Simulation summary

Compound, Case, Theory, Remark, Average high-frequency dielectric constant ε_∞
cation-codoped polar orthorhombic HfO₂ containing Sr (6.25% of cation sites) and Nb (12.5% of cation sites), "σ = 0, single SQS configuration, Hf₂₆Nb₄Sr₂O₆₄", r2SCAN+rVV10, not checked against measurements, 4.90